Simulation summary

- ordered Ca2NBr0.5I0.5 (space group R-3m): PET-MAD-S 1.6 (machine-learned potential) C44 33.18 GPa, Poisson's ratio νH in the Hill approximation 0.214, aggregate compressional wave velocity VP 5.317 km/s, isotropic aggregate VS 3.207 km/s, θD from elastic constants 379.2 K